When a Se substitutional on Br in NaCaClBr2 (Cmcm, orthorhombic) (sublattice concentration 1/12) is calculated with WC, the M_tot per cell is 1 μB and the highest spin moment of any atom is 0.747 μB.

When YbRu2Ge2 (I4/mmm) is calculated with DFT-HSE06, the calculated VBM–CBM gap is 0.0 eV.

When a (110) slab of Ti2MoAu (P4/mmm, tetragonal) (film 6.8 angstroms in thickness) is calculated with HSEsol, the calculated VBM–CBM gap is 0.0 eV.

We ran r2SCAN+D3(BJ) on a B substitutional on Ge in clinoenstatite-type magnesium metagermanate (sublattice concentration 1/8) and found that its M_tot per cell is 1 μB and its highest spin moment of any atom is 0.617 μB.

We ran rev-vdW-DF2 on a sheet of orthorhombic Sb2Se3 (Pnma) (1 layer) and found that its average distance from each atom to its closest neighbor is 2.727 Å, its thickness d from the bottommost to the topmost atom is 6.344 Å, its a is 4.014 Å and its b lattice parameter is 9.725 Å.

We ran EAM (force field) on Ti2WCo (Cmmm, orthorhombic) and found that its volume per atom is 16 Å³ per atom.

We ran PET-MAD-S 1.6 (machine-learned potential) on ordered Rb0.5Na0.5PbAs (Cm, monoclinic) and found that its bulk modulus B is 24 GPa.

We ran HISS on the (11-20) surface of MgHg2ZnS4 (R3m) (10.1 Å film) and found that its ionization potential (IP) is 6.7 eV.